Computed values

compound  space group  theory  remark  result
tetragonal Ba4ORbSb3  I4/mcm  HSE  -  calculated lowest direct bandgap 1.66 eV
olivine-type GeInLiO4 (010) surface  -  r²SCAN  may be polar  specific surface energy 1.3 J/m2